r²SCAN+U run on MgMn2MoO6 (No. 73) finished: net magnetic moment μ = 0.00 μB per atom
DD-r²SCANH with spin-orbit coupling run on Mg2N3Nb (No. 67) finished: minimum direct energy gap less the fundamental gap with the dielectric-dependent hybrid DD-r²SCANH = 0.00 eV
r2SCAN run on CaCrN2 (No. 43) finished: formation enthalpy = -0.93 eV/atom
HSE06 run on YRuSiO6 (P-31c) finished: computed smallest valence-to-conduction band separation at the same k-point = 2.66 eV
HSE06 fit to orders, Monte Carlo run on AlO3V (No. 161) finished: T_C (HSE06, energy mapping) = 44 K
r2SCAN run on AlO5RuV (No. 14) finished: formation enthalpy = -2.35 eV/atom
r2SCAN run on BaSiBi2 (P4/mmm) finished: formation enthalpy = -0.29 eV/atom
r²SCAN+rVV10 run on Ag4P3 (No. 191) finished: volumetric mass density = 6.03 g/cc, formation energy with respect to competing phases = 219 meV atom⁻¹, atomization energy per atom = 3.14 eV/atom, electronic density of states at the Fermi level N(E_F) = 0.20 per eV per atom